We ran r2SCAN ΔSCF on r2SCAN+rVV10 geometries on a Zn atom (in a molecule with no bond to the surface; bonded to 2 C) of intact adsorbed ZnEt2 on α-cristobalite SiO2(101) with 2.4 OSiMe3 and 2.4 OH per nm² (coverage 0.61 per nm²) (remark: not checked against measurements; one of several forms of this termination) and found that its ΔBE of Zn 2p3/2 vs. 2-fold C-coordinated Zn in gas-phase Zn(C2H5)2 is -1.64 eV, its initial-state part of the Zn 2p3/2 shift (relative to Zn bonded to 2 C in gaseous ZnEt2) is -0.72 eV and its final-state (screening) part of the Zn 2p3/2 shift (relative to Zn bonded to 2 C in gaseous ZnEt2) is -0.92 eV. We ran r2SCAN ΔSCF on an O atom (neighbours Ga at 1.82 Å (which has 4 O), Ga at 1.95 Å (5 O), In at 2.12 Å (6 O)) in amorphous In-Ga-Zn-O (In:Ga:Zn = 1:3:6) (pristine, quenched model 6) (remark: not checked against measurements; a learned potential made the glass) and found that its core-electron binding energy shift ΔCEBE of O 1s from the O mean in the defect-free film is -0.24 eV. When a surface Ti atom (bonded to 5 O, and to O of the adsorbate; 0.7 Å below the adsorbate-free surface's top heavy atom) beside intact adsorbed iPrOH on pristine anatase TiO2(101) (θ = 0.86 nm⁻²) is calculated with PBEsol ΔSCF on r2SCAN+rVV10 geometries (remark: its calibration, in a metal, may not carry over; less sure for a transition metal in a compound), the Ti 2p3/2 binding energy (referenced to the vacuum level of the adsorbate-free surface, calibrated to one measured line) is 463.02 eV. We ran r2SCAN+rVV10//rev-vdW-DF2 on the elementary step CH3C(O)CHC(CH2)O* → CH3C(O)CHCCH2* + O* on the Si-precovered (15.8 per nm²) Si-terminated PtSi(011) surface, axes b < a < c (1.58 nm² surface supercell) (remark: not checked against measurements; the surface itself rearranges; the layer rearranges into a higher form than its reference, and a lower one may exist; the search may have missed a lower arrangement of the layer) and found that its surface reaction energy ΔE, each adsorbate in its own cell is -0.91 eV. We ran ωB97M-V/C-PCM//B3LYP-D4 on the aqueous cleavage of the Si-N bond of Si(OPO(OH)2)(OH)2-NHSiH3 (a cluster model of nitride in phosphoric acid) by OH⁻ with N(CH3)4⁺ (3 further explicit waters, etchant at 1 mol/L, its parts already together, associative path) (remark: this method missed its lab check; the change with temperature is unreliable; ωB97M-V's Si-N barriers are far below those from measured etch rates) and found that its log10(k_Eyring/s⁻¹) per bond at 80 °C with 1 mol/L pre-associated etchant is 0.9. When the 12 O atoms (those within 4 Å of the defect) at an O vacancy (charge 0; the missing O was bonded to 4 In; nearest metals In at 1.9 Å, In at 2.1 Å, In at 2.3 Å, In at 2.8 Å and In at 3.9 Å) in am-In2O3 is calculated with r2SCAN (remark: not checked against measurements; a learned potential made the glass; the structure isn't a minimum in HSE06; it may ionize in a larger cell), the mean O 1s ΔBE (initial state, same atoms, defective minus defect-free) is -0.01 eV. When the W monomer on Cu(111) with a quarter of the first-layer atoms replaced by Zr is calculated with r2SCAN+rVV10 (remark: not checked against measurements; the adatom is metastable, as it's lower once it enters or rearranges the surface; the added element's arrangement is assumed), the E_d (hopping, easiest direction) is 0.076 eV. We ran LAK on r2SCAN geometries on a Zn atom (bonded to 4 O; 3.86 Å from the defect) at interstitial H (charge -1; as a hydroxyl; nearest metals Ga at 2.2 Å, Ga at 2.5 Å, Zn at 2.6 Å, Zn at 2.6 Å and Zn at 2.9 Å) in amorphous Ga-Zn oxide (Ga:Zn = 1:5) (remark: such values missed their lab check; a learned potential made the glass; it may ionize in a larger cell; metals trap two of the electrons, and in HSE06 such forms are almost never as stable as charge +1) and found that its zinc-67 quadrupolar coupling C_Q is 23.3 MHz. We ran r2SCAN+rVV10 on a free-standing (10-10) film of 6 cation layers cut from wurtzite (P63mc) AlN (3×2 cell, bare, doped with 1 In for Al per 92 Å² cell, dopants in the middle layers) (remark: not checked against measurements; the k-mesh can miss a band edge) and found that its IE (higher-E_vac face) is 5.85 eV, its ionisation energy on the lower-vacuum-level side is 5.81 eV, its depth of the conduction band minimum below the higher of the two surface vacuum levels is 2.67 eV, its electron affinity χ at the face with the lower vacuum level is 2.63 eV and its calculated band gap (counting any surface states) is 3.18 eV. We ran r2SCAN on He interstitial migration in molybdenum nitride (MoN) [Pnma] (remark: not checked against measurements) and found that its diffusion barrier along [010] without ZPE correction is 0.99 eV and its [010] migration barrier ΔE_mig including zero-point vibrational energy (ZPVE) is 0.96 eV. When the reaction Hf-O + H2 → Hf-H + H-O of one molecule with one Hf-O bond in HfAl2O5 in non-crystalline form (low-product bond of 2.07 Å, the attacked Hf in 7-fold O coordination, the leaving O linked to 2 Al and 1 Hf at 103° and 104° to the bond) is calculated with r2SCAN+rVV10 (remark: a learned potential made the glass; rough, as the saddle's unstable mode wasn't resolved; the attacked bond doesn't fully break; a higher saddle may lie on the way), the zero-point energy correction to the transition-state energy relative to the free gas and the empty glass is 0.20 eV. We ran RPBE//r2SCAN+rVV10 on the removal of one surface atom as CCl2(g) on Cl-covered diamond(100) at 19.8 Cl atoms/nm², starting from the clean (2×1) symmetric-dimer surface (surface unit cell of 1.01 nm²) (remark: not checked against measurements; a rebuilt layer, which a real surface needn't reach; an upper bound; r2SCAN+rVV10's magnetism here may be an artefact) and found that its energy cost of removal at the easiest site found, with any ligands abstracted from the surface is 2.40 eV.